Computed values

Compound, Case, Theory, Remark, Result
"Zn+W co-substituted rocksalt AlN (cation-site fractions: 25% Zn, 8.33% W)", "zero stress, one Al₃₂Zn₁₂W₄N₄₈ special quasirandom structure (SQS)", DFT-LDA, not checked against measurements, lattice constant a 4.116 Å
"layered hexagonal Al₀.₆₇Sc₀.₃₃N alloyed with Ga (8.33% of the cation sublattice), flat layers imposed", "pinned to the wurtzite polymorph's (0001) surface mesh, biaxial in-plane strain of -2%, cation disorder from a single Al₂₈Sc₁₆Ga₄N₄₈ SQS", r²SCAN+rVV10, not checked against measurements, lattice constant a 3.201 Å; lattice constant c 4.638 Å